Crystal; Symmetry; System; Functional; Emission width at 300 K (electron capture at charge +1) [eV]
Sr2GaSbO6; I4/m; point defect Fe_Ga; r2SCAN with HSE06 band edges; 0.68